Calculated properties

GGA-PBEsol gives Fe2GaO4 (Imma) a longest O–neighbour distance in the first coordination sphere of 2.039 Å.
GGA-PBEsol predicts that HfTiO4 (Pmmn) (under an applied pressure of 4 GPa) has a longest O–neighbour distance in the first coordination sphere of 2.006 Å and a volume strain εV of -2.026 %.